| formula | space group | method | ΔH_mix relative to CsVN2 (Fd-3m) and KVN2 (Fd-3m) [meV atom⁻¹] |
|---|---|---|---|
| Cs3KV4N8 | P-4m2 | HSE | -1.949 |